Computed values

ZrNiSn half-Heusler / the relaxation of a second structure type (r²SCAN) / change in DFT band gap on transformation to the ZrBeSi-type structure -0.61 eV / volume change on transformation to the ZrBeSi-type structure -5.8 %
ZrAuIn (space group F4̄3m) / the relaxation of a second structure type (r²SCAN) / change in DFT band gap on transformation to the ZrBeSi-type structure -0.60 eV / volume change on transformation to the ZrBeSi-type structure -10.6 %